Sn2Ge3Se2Te3 (space group Cm) / SevenNet-l3i5 (machine-learned potential) / formation energy: -0.22 eV per atom
Ti2CN (space group No. 141) / LDA / density of states within about 0.4 eV of the Fermi level: 0.315 states/eV per atom
FeNiB2 (space group No. 31) / PET-OMat-S (machine-learned potential) / formation energy: -0.30 eV per atom
zinc blende Si0.5Ge0.5, (110) surface, 4.0 Å film, hydrogen-capped / revTPSS / electron affinity: 2.90 eV
TiMoN (space group No. 156), neutral vacant Ti site (VTi), 27-atom cell / PBEsol / density of states within about 0.4 eV of the Fermi level: 0.520 states/eV per atom
AuGa (space group No. 62), (010) surface, 3.7 Å film / PET-OMat-S (machine-learned potential) / surface energy: 0.66 J/m²
Ga2AlPAs2 (space group No. 119) / PBE+D3 / electron effective mass: 0.09 electron masses
ordered ZnSe0.5Te0.5 (space group No. 156) / WC / hole mass (harmonic mean over directions): 0.216 m_e